Crystal & Case & Theory & Remark & Core-level In 3d binding-energy shift (relative to its element's mean in the defect-free film) [eV] \\
\hline
amorphous InGaZnO$_4$ generated with a cooling rate of 3 K/ps & In atom (with a share of the trapped electrons; neighbours O at 2.17, 2.20 and 2.31 Å; nearest metal In at 3.01 Å; 1.66 Å from the defect) at an O vacancy (charge 0; the missing O was bonded to 3 In; nearest metals In at 1.7 Å, In at 2.1 Å, In at 2.4 Å, Ga at 2.9 Å and Ga at 3.5 Å) & HSE06 ΔSCF on r2SCAN geometries & not checked against measurements; a learned potential made the glass & -0.20 \\